{"compound": "selenium disulphide", "space_group": "Pa-3, #205", "method": "r2SCAN+D3(BJ)", "density [g/cm3]": 4.049, "average nearest-neighbor distance [Å]": 2.522, "length of lattice vector a [Å]": 6.169, "shortest Se–X distance (X any atom) [Å]": 2.522}
{"compound": "La2FeScSe6", "space_group": "Fm-3m, #225", "system": "at 3 GPa", "method": "PBEsol", "length of lattice vector a [Å]": 9.586, "density [g/cm3]": 6.428, "average nearest-neighbor distance [Å]": 2.532, "min. Fe–1NN distance [Å]": 2.291, "longest Fe–neighbour distance in the first coordination sphere [Å]": 2.291, "ΔV/V_0 [%]": -3.396}
{"compound": "V4FeTe4", "space_group": "I4/m", "method": "PBEsol", "average volume per atom [Å³ per atom]": 19.3}
{"compound": "alpha-PbO2-type germanium oxide", "system": "-1% biaxial strain in the (010) plane", "method": "HSE06", "calculated smallest valence-to-conduction band gap at the same k-point [eV]": 4.253, "energy difference ΔE with respect to the unstrained lattice [meV atom⁻¹]": 3.152, "mean in-plane stress (negative in compression) [GPa]": -5.114, "lab value": "unstrained GeO2 (rutile, P42/mnm): band gap = 4.68 eV"}
{"compound": "Cu2Ag", "space_group": "P6_3/mmc, #194", "method": "PET-OMat-S (machine-learned potential)", "ΔE_f [eV atom⁻¹]": 0.18}
{"compound": "LaCo2Ga2", "space_group": "P4/nmm, #129", "method": "HSE06", "calculated VBM–CBM gap [eV]": 0.00}
{"compound": "ordered SnS0.2Se0.8", "space_group": "C2/m, #12", "system": "at 6 GPa", "method": "PBEsol", "calculated VBM–CBM gap [eV]": 0.00}
{"compound": "CoAuSn", "space_group": "I4/mmm", "method": "PBEsol", "D(E) averaged from about 0.2 eV below to about 0.2 eV above E_F [states/eV per atom]": 0.837}